gas-phase dissociative ionization e⁻ + AlHMe2 → AlMe2 + H⁺ + 2 e⁻ | PBE0-D3(BJ)//ωB97X-D3(BJ) (remark: not checked against measurements) | thermochemical threshold at 0 K 17.04 eV
free-standing HfO2 slab (parent phase: monoclinic P21/c, orientation: (-101), cation layers: 8), biaxial strain ε = -3%, bare surfaces | r²SCAN+rVV10 (remark: not checked against measurements; the k-mesh can miss a band edge) | bulk-referenced electron affinity (average of the two surfaces) 2.41 eV